First-principles data

GGA-PBEsol predicts that AlCrRh4Ga2 (P4/mmm) (at 6 GPa) has a change in volume of -2.580 %. HSE06 hybrid DFT gives InS (Pnnm) (+3% strain along the [100] axis, no transverse cell relaxation) a mean electron mass of 0.61 electron masses. Experimentally, unstrained InS (orthorhombic, Pnnm) has an electron mass of 0.4 m_e. r2SCAN meta-GGA gives BaVS3 (Pm-3m) (at 6 GPa) a theoretical band gap of 0.0 eV. SOGGA gives C6H8Cl2N2Ni (P2/c) (remark: doubtful) a hole mass (harmonic mean over directions) of 2.404 m_e. MACE-MPA-0 (machine-learned potential) gives MgAgAs-type NiErSb (-1% (110) biaxial strain) an energy relative to the unstrained cell of 2.680 meV/atom and a mean in-plane stress, positive in tension of -2.068 GPa. WC predicts that RhYH6 (R-3m) has a volume of 8 Å³ per atom. SevenNet-0+D3(BJ) (machine-learned potential) predicts that SnHf4S5Se5 (P3m1) has a lowest optical phonon at the zone centre (negative if imaginary) of 13.37 cm⁻¹. GGA-PBEsol predicts that MnFe3Co2Ni2 (Amm2) (remark: doubtful) has a net moment of 1.1 μB per atom.